Calculated properties

bare Cu(111), reaction [C2H5O]* + MoO2Cl2 → Cl* + [C2H5O]MoO2Cl at a full inhibitor layer of ethanol (bound by EtOH → C2H5O* + ½ H2; 4.7 per nm²), 1.48 nm² cell; r2SCAN+rVV10; QTAIM charge of the reacting Cu atom at the transition state 0.14 e; QTAIM charge of the reacting O atom at the transition state -1.15 e; QTAIM charge of the reacting Mo atom at the transition state 2.22 e; QTAIM charge of the reacting Cl atom at the transition state -0.57 e